Q: What does rev-vdW-DF2 give for klockmannite CuSe in P63/mmc (+2% uniaxial strain along [0001])?
A: The density of states within about 0.4 eV of the Fermi energy is 0.324 states/eV per atom.

Task: estimate the WC result for triiron tetraoxide (Fe₃O₄) in Fd3̄m, no. 227 (P = 8 GPa).
Answer: density of states within about 0.4 eV of the Fermi energy 0.449 states/eV per atom, spin polarisation near the Fermi level -66.62 % and maximum local spin moment 3.281 μB
In the lab, Fe3O4 (Fd-3m) at ambient pressure shows an ordered moment of 3.7 μB (powder, for Fe, 298 K, B (octahedral) site, room temperature uncertain).

Q: What does DFT-LDA give for AuGa in P3m1?
A: The density of states within about 0.4 eV of the Fermi energy is 0.320 states/eV per atom.

Task: estimate the PBE+D3(BJ) result for NbWS₃Se in C2/m, no. 12 (+1.5% isotropic strain within the (100) plane) (remark: doubtful).
Answer: density of states within about 0.4 eV of the Fermi energy 0.456 states/eV per atom

Q: What does GGA-PBE give for HfTi₂VS₈ in Pmmm, no. 47 (remark: doubtful: the average over energy may be far from the value at the Fermi level itself, and can even change the other way)?
A: The density of states within about 0.4 eV of the Fermi energy is 0.376 states/eV per atom and the spin polarisation near the Fermi level is 56.97 %.

Task: estimate the vdW-DF-cx result for W₃Mo₅N₈ in Cm, no. 8 (+3% isotropic strain within the (001) plane).
Answer: density of states within about 0.4 eV of the Fermi energy 0.366 states/eV per atom

Task: estimate the DFT-LDA result for P in Cmce.
Answer: density of states within about 0.4 eV of the Fermi energy 0.090 states/eV per atom

Task: estimate the r2SCAN+D3(BJ)-ATM result for Ti₃ReS₅Se₃ in P3m1, no. 156 (keeping the Mo₃ReS₅Se₃ lattice).
Answer: density of states within about 0.4 eV of the Fermi energy 0.386 states/eV per atom, spin polarisation near the Fermi level 16.40 % and maximum local spin moment 0.433 μB

Q: What does GGA-PBEsol give for Nb₅N₆ in P6₃/mcm, no. 193 (+3.6% axial strain in the [112̄0] direction) (remark: doubtful)?
A: The density of states within about 0.4 eV of the Fermi energy is 0.288 states/eV per atom.

Q: What does GGA-PBE give for Fe₅Co₄Pt₂Ni₃ in P4mm, no. 99 (-1.5% axial strain in the [001] direction)?
A: The density of states within about 0.4 eV of the Fermi energy is 0.979 states/eV per atom, the spin polarisation near the Fermi level is -57.70 %, the maximum local spin moment is 2.814 μB, the strain-induced change in total energy is 0.722 meV per atom and the tension-positive uniaxial stress is -1.278 GPa.

Q: What does LAK give for Nb₂WVO₈ in Cmm2, no. 35?
A: The density of states within about 0.4 eV of the Fermi energy is 0.215 states/eV per atom, the spin polarisation near the Fermi level is 34.16 % and the maximum local spin moment is 2.036 μB.

Q: What does rev-vdW-DF2 give for SnW2MoS8 in P3m1 (-3% uniaxial strain along [11-20])?
A: The density of states within about 0.4 eV of the Fermi energy is 0.087 states/eV per atom.